Simulation summary

Crystal, Symmetry, System, Method, "Lowest static optical phonon frequency at Γ (SCPH, ML potential, 300 K) [cm^-1]"
Ti5Be2B8, Amm2, temperature: 300, "PET-OMAD, anharmonic (SCPH), static frequency at 300 K, on a structure that the potential relaxed and DFT didn't", 253
Rb3LiBr4, R-3c, temperature: 300, "PET-MAD, anharmonic (SCPH), static frequency at 300 K, on a structure that the potential relaxed and DFT didn't", 34